Computed values

Q: What does rev-vdW-DF2 give for atomic O adsorbed on Ru(0001) precovered with 3.1 Me-amd per nm² (1.59 nm² cell, Me-amd: N,N'-dimethylacetamidinate)?
A: The net QTAIM charge on the adsorbate is -0.90 e, the work function change upon adsorption, ΔΦ is 0.03 eV and the highest harmonic vibrational frequency of the adsorbate is 451 cm^-1.